Calculated properties

We ran PET-OMat-S (machine-learned potential) on Si (space group Ia-3) (ε_biax = +1.5% in the (110) plane) and found that its energy relative to the unstrained cell is 4.562 meV/atom and its mean in-plane stress, positive in tension is 2.581 GPa.
We ran GAM on Na2Ag3Br5 (space group C2/m) and found that its volume is 28.0 Å³/atom.
We ran r²SCAN on lanthanum aluminum sulfide (La3AlS) (space group Pm-3m) and found that its density is 4.782 g/cm³, its mean distance to the nearest neighbour is 2.971 Å, its lattice constant a is 5.487 Å and its mean distance from the S site to its 6 nearest neighbours is 2.743 Å.
We ran PBEsol on intermetallic ScLiZnAl (space group F-43m) and found that its energy of formation is -0.31 eV/atom.